First-principles data

pristine TiN(100), reaction [C5H7O2]* + Mo(C6H6)2 → [C5H7O2]Mo(C6H6)* + C6H6 at a full inhibitor layer of acetylacetone (enol) (bound by Hacac → C5H7O2* + ½ H2; 3.4 per nm²), less one molecule per cell,, 1.78 nm² slab cell, gas phase at 10 Pa
functional: transition-state theory on rev-vdW-DF2//r²SCAN+rVV10
remark: not checked against measurements; the top may be a constrained point on the way into the layer; with estimated vibrations
log10 k_r (reverse reaction, k_r in s⁻¹) at 250 °C: 7.4